Relaxed structures from a DFT study of SiHCl2 adsorbed on Si-terminated CoSi2(111) precovered with 0.7 iPr-dad per nm²

They can include metastable forms and reference structures, such as a clean host or a free molecule. Learned potentials proposed many of the starting structures, and made any amorphous part.

A slab (C8Cl2Co48H17N2Si97), relaxed in rev-vdW-DF2 with the first 72 atoms held:
174
Lattice="13.1029 0 0 -6.5515 11.3475 0 0 0 27.5" pbc="T T F"
Si 4.368 0 6
Si 10.919 0 6
Si 1.092 1.891 6
Si 7.643 1.891 6
Si -2.184 3.783 6
Si 4.368 3.783 6
Si 1.092 5.674 6
Si 7.643 5.674 6
Si -2.184 7.565 6
Si 4.368 7.565 6
Si -5.46 9.456 6
Si 1.092 9.456 6
Co 2.184 0 6.772
Co 8.735 0 6.772
Co -1.092 1.891 6.772
Co 5.46 1.891 6.772
Co 2.184 3.783 6.772
Co 8.735 3.783 6.772
Co -1.092 5.674 6.772
Co 5.459 5.674 6.772
Co -4.368 7.565 6.772
Co 2.184 7.565 6.772
Co -1.092 9.456 6.772
Co 5.459 9.456 6.772
Si 0 0 7.544
Si 6.551 0 7.544
Si 3.276 1.891 7.544
Si 9.827 1.891 7.544
Si 0 3.783 7.544
Si 6.551 3.783 7.544
Si -3.276 5.674 7.544
Si 3.276 5.674 7.544
Si 0 7.565 7.544
Si 6.551 7.565 7.544
Si -3.276 9.456 7.544
Si 3.276 9.456 7.544
Si 2.184 0 9.088
Si 8.735 0 9.088
Si -1.092 1.891 9.088
Si 5.46 1.891 9.088
Si 2.184 3.783 9.088
Si 8.735 3.783 9.088
Si -1.092 5.674 9.088
Si 5.459 5.674 9.088
Si -4.368 7.565 9.088
Si 2.184 7.565 9.088
Si -1.092 9.456 9.088
Si 5.459 9.456 9.088
Co 0 0 9.861
Co 6.551 0 9.861
Co 3.276 1.891 9.861
Co 9.827 1.891 9.861
Co 0 3.783 9.861
Co 6.551 3.783 9.861
Co -3.276 5.674 9.861
Co 3.276 5.674 9.861
Co 0 7.565 9.861
Co 6.551 7.565 9.861
Co -3.276 9.456 9.861
Co 3.276 9.456 9.861
Si 4.368 0 10.633
Si 10.919 0 10.633
Si 1.092 1.891 10.633
Si 7.643 1.891 10.633
Si -2.184 3.783 10.633
Si 4.368 3.783 10.633
Si 1.092 5.674 10.633
Si 7.643 5.674 10.633
Si -2.184 7.565 10.633
Si 4.368 7.565 10.633
Si -5.46 9.456 10.633
Si 1.092 9.456 10.633
Si 6.529 0.002 12.185
Si 3.28 1.872 12.187
Si 9.839 1.88 12.183
Si 0.015 3.768 12.185
Si 6.555 3.786 12.175
Si -3.263 5.688 12.18
Si 3.291 5.691 12.182
Si 0.002 7.561 12.177
Si 6.553 7.589 12.182
Si -3.295 9.464 12.184
Si 3.257 9.453 12.186
Si 6.55 11.344 12.177
Co 7.647 1.895 12.921
Co -2.178 3.786 12.92
Co 4.37 3.78 12.912
Co 1.104 5.67 12.923
Co 7.645 5.682 12.917
Co -2.172 7.585 12.941
Co 1.061 9.455 12.943
Co 4.375 11.321 12.946
Co 1.105 1.866 12.955
Co 4.377 7.592 12.963
Co -5.474 9.484 12.996
Co -2.2 11.33 12.982
Si 5.461 1.893 13.701
Si 12.013 1.885 13.69
Si 2.194 3.775 13.697
Si 8.746 3.786 13.695
Si -1.084 5.673 13.697
Si 5.463 5.68 13.686
Si -4.367 7.57 13.674
Si 2.18 7.569 13.706
Si 2.172 11.342 13.683
Si 2.186 0.002 13.81
Si -1.103 9.455 13.775
Si 5.454 9.462 13.807
Si 7.661 1.921 15.217
Si -2.187 3.788 15.228
Si 4.386 3.788 15.213
Si 7.663 5.63 15.208
Si 1.106 5.659 15.221
Si -2.16 7.558 15.246
Si 1.056 9.454 15.249
Si 4.343 11.339 15.249
Si 1.085 1.888 15.263
Si 4.383 7.569 15.276
Si 7.607 9.479 15.297
Si -2.188 11.343 15.294
Co 8.724 7.562 15.947
Co 8.718 0.01 15.971
Co 5.483 1.888 16.001
Co 11.999 1.898 15.98
Co 2.189 3.773 15.997
Co 8.749 3.784 16.012
Co -1.087 5.677 16.002
Co 5.467 5.663 15.98
Co 2.181 7.564 16.003
Co 2.202 0.017 16.214
Co -1.085 9.445 16.24
Co 5.459 9.485 16.229
Si 3.348 1.963 16.647
Si -3.294 9.387 16.615
Si 3.192 9.481 16.63
Si 6.591 0.058 16.673
Si 13.002 0.074 16.73
Si 9.826 1.891 16.691
Si -0.005 3.799 16.656
Si 6.557 3.786 16.695
Si -3.275 5.684 16.674
Si 3.275 5.657 16.668
Si 0.036 7.501 16.698
Si 6.585 7.468 16.668
N 1.034 0.019 18.132
N 6.099 8.55 18.065
H 1.031 2.094 18.346
H 4.231 7.658 18.341
Si -1.14 9.555 18.522
C 7.251 8.981 18.802
C -5.234 10.172 18.831
C 1.074 1.233 19.032
C 5.022 8.046 19.004
H -1.822 10.752 19.109
H 3.256 1.179 19.241
H 4.117 10.024 19.203
H 12.017 1.223 19.322
H 5.988 6.106 19.282
H 7.716 8.204 19.417
Cl 0.712 9.583 19.549
H -4.355 10.231 19.48
Cl -2.15 7.989 19.554
C 4.461 9.191 19.837
C -0.165 1.258 19.924
C 2.355 1.347 19.852
C 5.499 6.889 19.883
H 2.416 2.365 20.262
H 4.622 6.435 20.37
H 3.601 8.836 20.423
H -0.178 2.189 20.511
H 5.221 9.578 20.533
H -0.164 0.409 20.624
H 2.376 0.645 20.699
H 6.184 7.219 20.677

A slab (C8Cl2Co48H17N2Si97), relaxed in rev-vdW-DF2 with the first 72 atoms held:
174
Lattice="13.1029 0 0 -6.5515 11.3475 0 0 0 27.5" pbc="T T F"
Si 4.368 0 6
Si 10.919 0 6
Si 1.092 1.891 6
Si 7.643 1.891 6
Si -2.184 3.783 6
Si 4.368 3.783 6
Si 1.092 5.674 6
Si 7.643 5.674 6
Si -2.184 7.565 6
Si 4.368 7.565 6
Si -5.46 9.456 6
Si 1.092 9.456 6
Co 2.184 0 6.772
Co 8.735 0 6.772
Co -1.092 1.891 6.772
Co 5.46 1.891 6.772
Co 2.184 3.783 6.772
Co 8.735 3.783 6.772
Co -1.092 5.674 6.772
Co 5.459 5.674 6.772
Co -4.368 7.565 6.772
Co 2.184 7.565 6.772
Co -1.092 9.456 6.772
Co 5.459 9.456 6.772
Si 0 0 7.544
Si 6.551 0 7.544
Si 3.276 1.891 7.544
Si 9.827 1.891 7.544
Si 0 3.783 7.544
Si 6.551 3.783 7.544
Si -3.276 5.674 7.544
Si 3.276 5.674 7.544
Si 0 7.565 7.544
Si 6.551 7.565 7.544
Si -3.276 9.456 7.544
Si 3.276 9.456 7.544
Si 2.184 0 9.088
Si 8.735 0 9.088
Si -1.092 1.891 9.088
Si 5.46 1.891 9.088
Si 2.184 3.783 9.088
Si 8.735 3.783 9.088
Si -1.092 5.674 9.088
Si 5.459 5.674 9.088
Si -4.368 7.565 9.088
Si 2.184 7.565 9.088
Si -1.092 9.456 9.088
Si 5.459 9.456 9.088
Co 0 0 9.861
Co 6.551 0 9.861
Co 3.276 1.891 9.861
Co 9.827 1.891 9.861
Co 0 3.783 9.861
Co 6.551 3.783 9.861
Co -3.276 5.674 9.861
Co 3.276 5.674 9.861
Co 0 7.565 9.861
Co 6.551 7.565 9.861
Co -3.276 9.456 9.861
Co 3.276 9.456 9.861
Si 4.368 0 10.633
Si 10.919 0 10.633
Si 1.092 1.891 10.633
Si 7.643 1.891 10.633
Si -2.184 3.783 10.633
Si 4.368 3.783 10.633
Si 1.092 5.674 10.633
Si 7.643 5.674 10.633
Si -2.184 7.565 10.633
Si 4.368 7.565 10.633
Si -5.46 9.456 10.633
Si 1.092 9.456 10.633
Si -0.001 0.005 12.175
Si 6.564 0.015 12.184
Si 3.294 1.894 12.187
Si 9.825 1.902 12.18
Si -0.02 3.78 12.184
Si 6.555 3.792 12.177
Si 3.277 5.671 12.181
Si 9.817 5.686 12.19
Si 6.554 7.546 12.182
Si 0.004 7.567 12.177
Si 3.271 9.436 12.188
Si -3.269 9.461 12.174
Co 10.917 0.001 12.907
Co 1.099 1.891 12.924
Co 1.087 5.67 12.918
Co -2.17 7.586 12.941
Co -5.459 9.46 12.911
Co -2.169 11.337 12.945
Co 7.653 1.921 12.951
Co 4.382 3.803 12.954
Co 10.894 3.791 12.957
Co 7.635 5.657 12.997
Co 4.376 7.538 12.963
Co 1.079 9.457 12.951
Si 2.193 0.006 13.701
Si 8.739 0.003 13.683
Si -1.093 1.892 13.695
Si 5.464 1.897 13.704
Si 2.181 3.782 13.695
Si -1.1 5.682 13.704
Si -4.366 7.574 13.674
Si 2.181 7.557 13.707
Si 5.457 9.451 13.677
Si 8.739 3.791 13.802
Si 5.462 5.668 13.812
Si -1.087 9.461 13.771
Si 1.095 1.876 15.231
Si 7.65 1.917 15.246
Si 1.084 5.652 15.211
Si -2.162 7.594 15.249
Si -5.463 9.498 15.194
Si 4.387 11.343 15.206
Si 4.342 3.793 15.257
Si 10.902 3.777 15.272
Si 7.626 5.649 15.308
Si 4.38 7.548 15.276
Si 1.075 9.444 15.263
Si -2.186 11.324 15.251
Co 8.721 7.569 15.945
Co 8.735 0.003 15.968
Co -1.072 1.891 15.997
Co 5.451 1.873 15.998
Co 2.167 3.761 15.999
Co -1.087 5.676 16.008
Co 2.178 7.557 16.005
Co 5.458 9.461 15.973
Co -4.359 11.343 16.014
Co 8.744 3.764 16.209
Co 5.463 5.639 16.23
Co -1.094 9.447 16.236
Si 6.581 0.033 16.617
Si 9.896 1.817 16.638
Si -3.232 5.741 16.635
Si 3.274 9.472 16.641
Si 3.272 1.888 16.688
Si 6.455 3.707 16.742
Si 0.004 3.785 16.701
Si 3.187 5.645 16.656
Si 0.034 7.508 16.705
Si 6.583 7.659 16.664
Si -3.351 9.438 16.666
Si 6.547 11.341 16.692
N 7.616 3.777 18.127
N 6.102 6.584 18.067
H 4.233 7.476 18.34
H 7.654 1.7 18.352
Si -1.198 9.644 18.512
C 7.888 4.976 18.822
C 7.258 6.162 18.801
C 7.696 2.567 19.032
C 5.027 7.095 19.005
H -1.924 10.836 19.056
H 9.879 2.712 19.2
H 4.141 5.111 19.223
H 5.993 9.037 19.264
H 5.543 2.527 19.368
H 7.715 6.942 19.418
H 8.77 4.924 19.467
Cl 0.665 9.799 19.539
Cl -2.114 8.05 19.578
C 8.999 2.486 19.823
C 4.467 5.957 19.849
C 5.502 8.262 19.872
C 6.477 2.519 19.951
H 9.111 1.459 20.2
H 3.597 6.314 20.42
H 4.625 8.721 20.352
H 6.5 1.592 20.542
H 6.472 3.374 20.644
H 5.221 5.588 20.56
H 9.002 3.162 20.691
H 6.186 7.94 20.671

A slab (C8Cl2Co48H17N2Si97), relaxed in rev-vdW-DF2 with the first 72 atoms held:
174
Lattice="13.1029 0 0 -6.5515 11.3475 0 0 0 27.5" pbc="T T F"
Si 4.368 0 6
Si 10.919 0 6
Si 1.092 1.891 6
Si 7.643 1.891 6
Si -2.184 3.783 6
Si 4.368 3.783 6
Si 1.092 5.674 6
Si 7.643 5.674 6
Si -2.184 7.565 6
Si 4.368 7.565 6
Si -5.46 9.456 6
Si 1.092 9.456 6
Co 2.184 0 6.772
Co 8.735 0 6.772
Co -1.092 1.891 6.772
Co 5.46 1.891 6.772
Co 2.184 3.783 6.772
Co 8.735 3.783 6.772
Co -1.092 5.674 6.772
Co 5.459 5.674 6.772
Co -4.368 7.565 6.772
Co 2.184 7.565 6.772
Co -1.092 9.456 6.772
Co 5.459 9.456 6.772
Si 0 0 7.544
Si 6.551 0 7.544
Si 3.276 1.891 7.544
Si 9.827 1.891 7.544
Si 0 3.783 7.544
Si 6.551 3.783 7.544
Si -3.276 5.674 7.544
Si 3.276 5.674 7.544
Si 0 7.565 7.544
Si 6.551 7.565 7.544
Si -3.276 9.456 7.544
Si 3.276 9.456 7.544
Si 2.184 0 9.088
Si 8.735 0 9.088
Si -1.092 1.891 9.088
Si 5.46 1.891 9.088
Si 2.184 3.783 9.088
Si 8.735 3.783 9.088
Si -1.092 5.674 9.088
Si 5.459 5.674 9.088
Si -4.368 7.565 9.088
Si 2.184 7.565 9.088
Si -1.092 9.456 9.088
Si 5.459 9.456 9.088
Co 0 0 9.861
Co 6.551 0 9.861
Co 3.276 1.891 9.861
Co 9.827 1.891 9.861
Co 0 3.783 9.861
Co 6.551 3.783 9.861
Co -3.276 5.674 9.861
Co 3.276 5.674 9.861
Co 0 7.565 9.861
Co 6.551 7.565 9.861
Co -3.276 9.456 9.861
Co 3.276 9.456 9.861
Si 4.368 0 10.633
Si 10.919 0 10.633
Si 1.092 1.891 10.633
Si 7.643 1.891 10.633
Si -2.184 3.783 10.633
Si 4.368 3.783 10.633
Si 1.092 5.674 10.633
Si 7.643 5.674 10.633
Si -2.184 7.565 10.633
Si 4.368 7.565 10.633
Si -5.46 9.456 10.633
Si 1.092 9.456 10.633
Si 0.008 0.02 12.184
Si 3.283 1.877 12.189
Si 9.824 1.893 12.178
Si 0.008 3.777 12.178
Si 6.532 3.787 12.186
Si -3.263 5.69 12.181
Si 3.274 5.66 12.177
Si 0.013 7.546 12.184
Si 6.551 7.568 12.182
Si 3.26 9.45 12.182
Si -3.272 9.455 12.179
Si 0.003 11.346 12.181
Co 7.638 1.9 12.928
Co -2.182 3.786 12.926
Co 7.65 5.676 12.92
Co 4.363 7.557 12.934
Co -5.461 9.466 12.924
Co -2.17 11.326 12.948
Co 4.365 11.343 12.917
Co 1.11 1.91 12.971
Co 4.344 3.771 12.966
Co 1.106 5.646 12.976
Co -2.165 7.581 12.953
Co 1.073 9.449 12.958
Si 2.193 0 13.711
Si 8.733 0.003 13.694
Si -1.092 1.893 13.69
Si 5.457 1.883 13.713
Si 8.73 3.791 13.7
Si -1.088 5.67 13.69
Si 5.456 5.67 13.693
Si -4.366 7.57 13.693
Si 2.185 7.557 13.685
Si 5.454 9.459 13.695
Si 2.194 3.78 13.82
Si -1.088 9.45 13.779
Si 10.916 0.007 15.225
Si 7.656 1.915 15.227
Si 10.871 3.777 15.22
Si 7.652 5.674 15.227
Si 7.631 9.465 15.22
Si 1.092 1.908 15.284
Si 4.347 3.786 15.296
Si 1.122 5.648 15.291
Si -2.18 7.586 15.268
Si 4.383 7.558 15.255
Si 1.069 9.474 15.27
Si -2.16 11.318 15.255
Co 2.192 0 16.01
Co 8.73 0.011 15.988
Co 5.473 1.883 16.012
Co 12 1.891 15.983
Co 8.725 3.791 16.014
Co -1.095 5.664 15.974
Co 5.48 5.669 15.977
Co -4.364 7.572 15.987
Co 2.189 7.584 15.952
Co 5.461 9.461 15.998
Co 2.195 3.803 16.24
Co -1.092 9.455 16.244
Si 3.329 1.839 16.645
Si 0.025 7.516 16.638
Si 6.569 7.571 16.648
Si 3.286 9.489 16.638
Si 6.592 0.056 16.686
Si 9.825 1.892 16.69
Si -0.105 3.763 16.683
Si 6.553 3.788 16.701
Si 9.82 5.678 16.669
Si -3.346 9.453 16.68
Si 6.544 11.341 16.668
Si 3.372 5.698 16.813
N 1.052 3.879 18.077
H 1.174 1.809 18.332
N 3.135 6.067 18.542
Si -1.198 9.571 18.527
H 4.966 7.032 18.585
C 0.907 5.098 18.836
C 1.146 2.683 19.004
C 1.88 5.995 19.109
H -1.933 10.733 19.122
H 3.317 2.848 19.186
H -1.015 2.583 19.299
H -0.063 5.25 19.314
C 4.233 6.684 19.333
Cl -2.076 7.919 19.532
H 3.263 8.627 19.545
Cl 0.665 9.69 19.547
H 5.26 4.777 19.562
C 2.428 2.719 19.824
H 1.614 6.795 19.808
C -0.089 2.551 19.895
C 4.914 5.614 20.187
C 3.81 7.895 20.157
H -0.055 1.578 20.408
H 2.538 1.773 20.374
H 4.714 8.385 20.546
H 2.407 3.544 20.551
H -0.128 3.336 20.663
H 5.786 6.042 20.705
H 4.219 5.221 20.945
H 3.185 7.623 21.021

A slab (C8Cl2Co48H17N2Si97), relaxed in rev-vdW-DF2 with the first 72 atoms held:
174
Lattice="13.1029 0 0 -6.5515 11.3475 0 0 0 27.5" pbc="T T F"
Si 4.368 0 6
Si 10.919 0 6
Si 1.092 1.891 6
Si 7.643 1.891 6
Si -2.184 3.783 6
Si 4.368 3.783 6
Si 1.092 5.674 6
Si 7.643 5.674 6
Si -2.184 7.565 6
Si 4.368 7.565 6
Si -5.46 9.456 6
Si 1.092 9.456 6
Co 2.184 0 6.772
Co 8.735 0 6.772
Co -1.092 1.891 6.772
Co 5.46 1.891 6.772
Co 2.184 3.783 6.772
Co 8.735 3.783 6.772
Co -1.092 5.674 6.772
Co 5.459 5.674 6.772
Co -4.368 7.565 6.772
Co 2.184 7.565 6.772
Co -1.092 9.456 6.772
Co 5.459 9.456 6.772
Si 0 0 7.544
Si 6.551 0 7.544
Si 3.276 1.891 7.544
Si 9.827 1.891 7.544
Si 0 3.783 7.544
Si 6.551 3.783 7.544
Si -3.276 5.674 7.544
Si 3.276 5.674 7.544
Si 0 7.565 7.544
Si 6.551 7.565 7.544
Si -3.276 9.456 7.544
Si 3.276 9.456 7.544
Si 2.184 0 9.088
Si 8.735 0 9.088
Si -1.092 1.891 9.088
Si 5.46 1.891 9.088
Si 2.184 3.783 9.088
Si 8.735 3.783 9.088
Si -1.092 5.674 9.088
Si 5.459 5.674 9.088
Si -4.368 7.565 9.088
Si 2.184 7.565 9.088
Si -1.092 9.456 9.088
Si 5.459 9.456 9.088
Co 0 0 9.861
Co 6.551 0 9.861
Co 3.276 1.891 9.861
Co 9.827 1.891 9.861
Co 0 3.783 9.861
Co 6.551 3.783 9.861
Co -3.276 5.674 9.861
Co 3.276 5.674 9.861
Co 0 7.565 9.861
Co 6.551 7.565 9.861
Co -3.276 9.456 9.861
Co 3.276 9.456 9.861
Si 4.368 0 10.633
Si 10.919 0 10.633
Si 1.092 1.891 10.633
Si 7.643 1.891 10.633
Si -2.184 3.783 10.633
Si 4.368 3.783 10.633
Si 1.092 5.674 10.633
Si 7.643 5.674 10.633
Si -2.184 7.565 10.633
Si 4.368 7.565 10.633
Si -5.46 9.456 10.633
Si 1.092 9.456 10.633
Si -0.001 0.005 12.177
Si 6.543 0.007 12.182
Si 3.271 1.909 12.19
Si 9.808 1.89 12.185
Si -0.003 3.78 12.175
Si 6.541 3.784 12.177
Si 3.294 5.66 12.182
Si 9.817 5.661 12.188
Si 0.002 7.569 12.175
Si 6.554 7.564 12.181
Si -3.261 9.476 12.181
Si 3.296 9.453 12.187
Co 10.925 0.015 12.949
Co 1.072 1.894 12.943
Co 10.925 3.765 12.945
Co 1.097 5.673 12.911
Co -2.185 7.565 12.919
Co -5.45 9.463 12.916
Co 1.096 9.462 12.912
Co 4.374 0.029 12.959
Co 7.612 1.896 12.952
Co 4.387 3.78 13.001
Co 7.619 5.673 12.951
Co 4.387 7.543 12.959
Si 2.183 0.013 13.708
Si 8.732 0.001 13.693
Si 2.18 3.785 13.695
Si 8.728 3.78 13.696
Si -1.097 5.673 13.685
Si -4.364 7.569 13.691
Si 2.193 7.566 13.679
Si -1.09 9.461 13.698
Si 5.468 9.457 13.694
Si 5.452 1.893 13.809
Si 12.007 1.891 13.77
Si 5.463 5.667 13.81
Si 1.057 1.888 15.247
Si 7.62 1.898 15.25
Si 1.057 5.697 15.192
Si -2.176 7.562 15.225
Si -5.435 9.449 15.205
Si 1.087 9.441 15.211
Si 4.378 0.014 15.274
Si 10.934 0.01 15.26
Si -2.164 3.772 15.257
Si 4.389 3.785 15.313
Si 7.642 5.7 15.255
Si 4.372 7.54 15.273
Co 8.735 0.005 15.986
Co 2.176 3.793 15.978
Co 8.749 3.78 15.987
Co -1.096 5.672 15.985
Co -4.345 7.567 15.995
Co 2.178 7.568 15.975
Co -1.104 9.442 15.998
Co 5.465 9.45 15.982
Co -4.377 11.343 16.014
Co -1.088 1.89 16.238
Co 5.467 1.872 16.22
Co 5.482 5.653 16.225
Si 3.195 1.882 16.648
Si 9.79 1.892 16.637
Si 6.617 7.627 16.647
Si 3.266 9.463 16.641
Si 0.029 11.251 16.645
Si 0.035 3.847 16.669
Si 6.663 3.828 16.74
Si -3.27 5.672 16.676
Si 3.175 5.696 16.674
Si 0.003 7.565 16.686
Si -3.28 9.45 16.703
Si 6.579 11.276 16.678
N 6.018 2.857 18.125
N 4.353 5.586 18.074
H 4.517 7.651 18.33
H 7.803 1.796 18.357
Si -0.958 1.888 18.521
C 4.856 3.236 18.831
C 4.153 4.379 18.818
C 7.026 2.186 19.034
C 4.452 6.779 19.001
H 0.409 1.773 19.125
H 5.806 0.367 19.192
H 6.614 6.551 19.213
H 2.287 6.915 19.27
H 8.125 4.033 19.385
Cl 11.081 0.346 19.534
H 4.467 2.453 19.489
Cl -1.708 3.601 19.531
H 3.264 4.384 19.456
C 6.446 1.01 19.817
C 5.721 6.7 19.841
C 3.207 6.959 19.872
C 7.662 3.217 19.961
H 7.279 0.394 20.186
H 3.25 7.955 20.34
H 5.851 7.638 20.401
H 8.453 2.74 20.556
H 6.915 3.643 20.648
H 5.665 5.87 20.561
H 5.863 1.337 20.691
H 3.148 6.216 20.681
